First-principles data

Within r²SCAN on HSE06 geometries, an In-for-Ga substitution adjacent to a B-for-Ga substitution in hexagonal gallium nitride (charge +1, spin 1/2, about C1 symmetry, nucleus: Ga with 4 N at 1.93 to 1.95 Å, 1.93 Å from the atom with the most spin, the lower in isotropic coupling's size of 2 such) is found to have a C_Q(⁶⁹Ga) of 12.1 MHz and a Voronoi spin population of the atom of -0.006 electrons.
Within r²SCAN on HSE06 geometries, a La-for-Hf substitution adjacent to a La-for-Hf substitution in hafnium oxide (Pca2_1) (charge -1, spin 1/2, about C1 symmetry, nucleus: Hf with 7 O at 1.99 to 2.23 Å, 2.2 Å from the atom with the most spin) (remark: this charge is never the stable one; the defect's images may have set the spin's place; the electron may be partly the host's own) is found to have a Voronoi spin population of the atom of -0.015 electrons.
Within ωB97M-V//ωB97X-D3(BJ), the gas-phase dissociative ionization e⁻ + Fe(CO)3(NCMe) → Fe(CO)2(NCMe)⁺ (rearranged) + CO + 2 e⁻ (NCMe: acetonitrile) (remark: not checked against measurements; far from the other functionals) is found to have a thermochemical threshold at 0 K of 6.75 eV.
Within r²SCAN, an O atom (bonded to 3 In; to 3 In and 1 Zn without the defect; 3.72 Å from the defect) at an O vacancy (charge +2; the missing O was bonded to 3 In; nearest metals In at 2.3 Å, In at 2.3 Å, In at 2.4 Å, Zn at 3.1 Å and In at 3.6 Å) in In-Zn-O in the amorphous phase (In:Zn at. ratio 2:1) (remark: such values missed their lab check; a learned potential made the glass) is found to have an oxygen-17 quadrupolar coupling C_Q of 5.14 MHz and an electric-field-gradient (EFG) asymmetry η of 0.12.
Within transition-state theory with Eckart tunneling on PBE0-D3(BJ)//ωB97X-D3(BJ), the gas-phase oxidative addition Ir(acac)(cod) + N2H4 → Ir(acac)(NH2)2(cod) (acac: acetylacetonate, cod: 1,5-cyclooctadiene) (remark: the same calculation in ωB97M-V missed its lab check on rates; spin-contaminated; may be far slower at low pressure) is found to have a log₁₀ of the second-order rate constant (cm³ molecule⁻¹ s⁻¹) in the infinite-pressure limit at 100 °C of -39.1, a log₁₀ of the second-order rate constant (cm³ molecule⁻¹ s⁻¹) in the infinite-pressure limit at 200 °C of -33.9, a log₁₀ of the second-order rate constant (cm³ molecule⁻¹ s⁻¹) in the infinite-pressure limit at 300 °C of -30.5 and a log₁₀ of the second-order rate constant (cm³ molecule⁻¹ s⁻¹) in the infinite-pressure limit at 400 °C of -28.1.
Within r²SCAN, Pt diffusion via vacancies in ditantalum nitride (P-31m) (Ta-site substitutional–vacancy pair, vacancy also on the Ta site) is found to have a Bader charge on Pt at the saddle point of -1.13 e, a μ(Pt) at the transition state of 0 μ_B, a transition-state relaxation volume of 0.1 Å3, a d_min(Pt-N) at the TS of 2.31 Å and a d_min(Pt-Ta) at the TS of 2.62 Å.
Within HSE, La on Zr's site next to interstitial H in monoclinic ZrO2 (P21/c) (charge -1, spin 1/2, about C1 symmetry, nucleus: Zr with 7 O at 2.14 to 2.23 Å and 1 H at 2.37 Å, with the most spin) (remark: hardly checked against measurements for such a metal; this charge is never the stable one; much of the isotropic part may be the PAW potential's error; the isotropic part is numerically unsure by about 3 MHz; the orbital term is left out, and may be large; the isotropic part lacks core polarization) is found to have an a_iso(⁹¹Zr) of 62.4 MHz.
Within TASK on r²SCAN+rVV10 geometries, a shorted capacitor of polar (Pca21) HfO2 (001) between Mo(110) electrodes (8 cation planes thick, bcc Mo strained to fit the film, abrupt single-domain model, polarization counted from cubic fluorite, with 1 O removed for each outermost cation at its top interface, polarized toward the top interface) (remark: not checked against measurements) is found to have a change in the top electron barrier on going from the stoichiometric to the off-stoichiometric interface of -2.01 eV.
Within HSE06 on r²SCAN geometries, an O atom (bonded to 1 Ga and 3 Zn at 1.88 to 2.15 Å) in Ga-Zn-O in the amorphous phase (Ga:Zn at. ratio 1:5) (no defects, quench #7) (remark: such values missed their lab check; a learned potential made the glass) is found to have an oxygen-17 quadrupolar coupling C_Q of -2.15 MHz.
Within r²SCAN, polar orthorhombic (Pca21) Hf0.5Zr0.5O2 with Sr on 6.25% of the cation sites and compensating vacancies on 3.12% of the O sites ((111) film at 0% biaxial strain, one quasi-random Hf15Zr15Sr2O62 cell, lowest unconstrained path found for polarization reversal in 32 formula units) (remark: not checked against measurements) is found to have a polarization switching barrier of 29.4 meV per formula unit.
Within HSE06-D3(BJ) on r²SCAN+rVV10 geometries, one Si atom on free-standing monolayer 1H-WS2 with one S vacancy in the upper face (at the transition state for passing through) (remark: bonds of the sheet break open) is found to have a theoretical HOMO–LUMO gap at the Γ point in a periodic sheet of 80 atoms of 0.92 eV.
A Zn-for-Ti substitution in anatase (titanium dioxide) (total magnetic moment 1 μB for q = +1 and 0 μB for q = 0) was studied in HSE06 + one-dimensional multiphonon theory (remark: the same atoms are lower as another defect; other routes probably dominate; such values missed their lab check badly, and real capture can be far faster), where its σ_n (direct multiphonon, 300 K, q = +1) equals 1.4e-22 cm², its σ_n (direct multiphonon, 150 K, q = +1) equals 5.7e-23 cm², its σ_n (direct multiphonon, 450 K, q = +1) equals 3.8e-22 cm², its electron capture coefficient C_n at 300 K by direct multiphonon capture, initial charge state +1 equals 1.7e-15 cm³/s and its thermal activation energy of σ_n near 300 K, electron capture at q = +1 equals 0.06 eV.
Within r²SCAN, an O atom (bonded to 1 In, 1 Ga and 2 Zn; 2.56 Å from the defect) at an O vacancy with one H 4.3 Å away (charge -1; as H on metal; the missing O was bonded to 2 In and 2 Zn; the metals nearest to the vacant site are In at 1.7 Å, Zn at 1.9 Å, Zn at 2.0 Å, Zn at 2.6 Å and Zn at 3.3 Å) in amorphous oxide with a metal composition of In:Ga:Zn = 1:1:2 (remark: not checked against measurements; a learned potential made the glass; it may ionize in a larger cell; metals trap two of the electrons, and in HSE06 such forms are almost never as stable as charge +1; includes a lasting rearrangement of the glass; without the cell's charged background, about 0.2 eV higher per unit of positive charge; with the core hole its sign may differ) is found to have an initial-state contribution to the O 1s binding energy shift from the average over O atoms in the defect-free film of 0.03 eV and an O 1s binding energy shift without final-state effects, relative to the same atom in the absence of the defect of 0.60 eV.
A Zn-for-Sn substitution in cassiterite (tin dioxide) (total magnetic moment 2 μB for q = 0 and 1 μB for q = -1) was studied in HISS (remark: the same atoms are lower as another defect), where its configuration coordinate displacement ΔQ for the 0/-1 transition equals 3.52 amu^½ Å and its largest shift in atomic position between the relaxed 0 and -1 charge states equals 0.20 Å.
Within ωB97M-V//ωB97X-D3(BJ), the gas-phase ligand-exchange reaction WO2Cl2 + GeH4 → WH(O)2Cl + GeH3Cl (remark: not checked against measurements) is found to have an enthalpy change of the reaction at 298 K of 56.9 kJ/mol, a Gibbs free energy of reaction at 100 °C and 1 bar of 48.0 kJ/mol, a Gibbs free energy of reaction at 200 °C and 1 bar of 45.5 kJ/mol, a Gibbs free energy of reaction at 300 °C and 1 bar of 43.0 kJ/mol and a Gibbs free energy of reaction at 400 °C and 1 bar of 40.6 kJ/mol.
the gas-phase dissociation InCpCl2⁻ (rearranged) → InCpCl⁻ + Cl was studied in ωB97M-V//ωB97X-D3(BJ) (remark: not checked against measurements), where its D(0 K) equals 2.59 eV.
The etch step (*N)SiF3 + H2O(g) → *NH + SiF3(OH)(g) (H2O breaking the last Si-N back bond; once the site has reacted with 2 HF) on amorphous Si3N4 surface terminated with 4.3 NH2 and 4.3 NH per nm² (initial d(Si-F) = 1.58, 1.58, 1.58 Å and d(Si-N) = 1.67 Å at the reacting Si, 1.67 Å bond broken, cell area 1.16 nm²) was studied in transition-state theory on RPBE//r²SCAN+rVV10 (remark: r2SCAN+rVV10 missed its lab check on barriers; a lower path may exist; its edge-sharing tetrahedra may be unusually reactive; one patch of a glass that a learned potential made; one site of one small amorphous model; the surface is metastable, as it has a lower form), where its log10 of the elementary-step rate per free surface site in s⁻¹ from the gas at p = 1 Torr and T = 25 °C equals -20.3, its log10 of the elementary-step rate per free surface site in s⁻¹ from the gas at p = 1 Torr and T = 250 °C equals -10.9 and its log10 of the elementary-step rate per free surface site in s⁻¹ from the gas at p = 1 Torr and T = 600 °C equals -5.7.
a Ga-site vacancy with H added, near the interface of pseudomorphic Al0.25Ga0.75N on GaN(0001) (4.2 Å into the Al0.25Ga0.75N from interface 1, the Ga face, (0001), of GaN against Al0.25Ga0.75N) was studied in HSE (remark: one site in one model; the defect moves or rebonds away from this site), where its total spin moment in charge state +4 equals 0.00 μ_B, its distance from the H atom to its nearest bonded neighbor, N, in the +4 charge state equals 1.015 Å and its IAO charge of the H atom, charge state +4 equals 0.28 e.
A C atom (bonded to 3 H and N; C-N 1.45 Å; one of 4 alike) of intact adsorbed Sn(NMe2)4 on clean (001) face of TiSi2 in the C54 structure (coverage = 0.64/nm2) was studied in RPBE ΔSCF on r²SCAN+rVV10 geometries (remark: not checked against measurements; the thin slab distorts; the surface is metastable, as it has a lower form; partly dissociated, with a bond stretched by over 18%; at best metastable, as a reacted form is lower; the hole is probably overscreened in this small cell; a charge-transfer final state, so the main line may lie higher), where its work-function-corrected C 1s binding energy shift (adsorbate-free surface Φ added) from C bonded to 3 H and N in tetrakis(dimethylamido)tin(IV) vapour equals -1.42 eV.
Within optB86b-vdW, parallel-stacked bilayer MgCl2 in the AbC BcA configuration (stacking written from the bottom layer up, anion sites capitalized) (remark: not checked against measurements) is found to have a theoretical bandgap energy of 5.85 eV.
Be-for-Ni substitution in amorphous Ni50Zr50 (avg. over sites) was studied in r²SCAN (remark: a learned potential made the glass), where its on-site magnetic moment of Be equals 0 μ_B and its shortest interatomic distance from Be equals 2.43 Å.
Within RPBE ΔSCF on r²SCAN+rVV10 geometries, a C atom (bonded to 3 H and C; one of 4 alike) of intact adsorbed Hf(NEtMe)4 on clean TiN(100) (coverage = 0.56/nm2) (remark: not checked against measurements; the hole is probably overscreened in this small cell; a charge-transfer final state, so the main line may lie higher) is found to have a core-level C 1s binding-energy shift (relative to C bonded to 3 H and C in gaseous Hf(NEtMe)4, after adding the adsorbate-free surface's work function) of -1.25 eV.
Within r²SCAN, Zr at the Σ19 (331)[1-10] symmetric tilt grain boundary in fcc Cu (one solute atom per 1.11 nm²) (remark: this method missed its lab check) is found to have a segregation energy at the preferred site with respect to the substitutional position in bulk Cu (negative = exothermic) of -0.77 eV.
Within DD-PBE0 on HSE06 geometries, an Y-for-Hf substitution adjacent to a La-for-Hf substitution in hafnium silicate (I4_1/amd) (charge 0, spin 1, about C1 symmetry, nucleus: Y with 8 O at 2.19 to 2.60 Å, part of the defect, 5.77 Å from the atom with the most spin) (remark: the defect's images may have set the spin's place) is found to have a Voronoi spin population of the atom of -0.004 electrons.